Computed values

Formula	Symmetry	Case	Method	Remark	Result
(110) orthorhombic AuGa surface	No. 62	film thickness 4.7 Å	HSE06	-	density of states within about 0.2 eV of the Fermi level 0.349 states/eV per atom
ZnCd4Se2Te3	Cm	-	Stillinger-Weber (force field)	-	volume 30.2 Å³ per atom
trigonal NbMn8Ru3	No. 156	neutral Ru antisite on the Mn site (site 2 of 4), supercell size: 36 atoms, reference: pure elements	r2SCAN	doubtful: the reference from which the result counts may be unsound	formation energy 0.16 eV
3C-GeC	-	-	r2SCAN	-	shear modulus (Hill average) 161.5 GPa; Young's modulus (Hill average) 377.4 GPa; energy of mixing from C and Ge in the Fd-3m structure 311.8 meV/atom; Poisson's ratio (Hill average) 0.168; longitudinal speed of sound in a polycrystal 8.293 km/s; transverse speed of sound in a polycrystal 5.237 km/s
MgNbRuAl	F-43m	-	HISS	-	calculated smallest direct gap 1.744 eV
(10-11) trigonal Na2ThP2 surface	No. 164	film thickness 10.1 Å	HSEsol	-	ionization potential 3.87 eV
tetragonal La2AuGe	No. 123	neutral Ge vacancy defect, 32-atom supercell	PBEsol	-	mean outward shift of the defect site's first shell of neighbours 0.045 Å; largest shift of a host atom 0.144 Å
monoclinic Ge7SSe3Te3	No. 8	-	HSE06	-	calculated widest gap near the Fermi level 0.790 eV; calculated gap between filled and empty levels 0.790 eV
cubic BaSrIn	No. 216	-	PBEsol	-	density of states within about 0.2 eV of the Fermi level 1.255 states/eV per atom; mean Fermi velocity 2.330 10⁵ m/s; shear modulus (Hill average) 9.46 GPa; Young's modulus (Hill average) 24.42 GPa; elastic constant C11 37.60 GPa; elastic constant C12 10.39 GPa
trigonal Rb2LiCrBr6	No. 164	-	r2SCAN+rVV10	-	volume 28.9 Å³ per atom
Pb4Sn4SeS5Te2	Fmm2	-	r2SCAN	-	density 6.535 g/cm³; mean distance to the nearest neighbour 2.880 Å; lattice constant a 8.528 Å; lattice constant b 12.17 Å; lattice constant c 17.60 Å; mean distance from S to its 6 nearest neighbours 3.048 Å
V4Cr5	I4/mmm	(110) surface, 12.2 Å film	r2SCAN+rVV10	-	density of states within about 0.2 eV of the Fermi level 0.868 states/eV per atom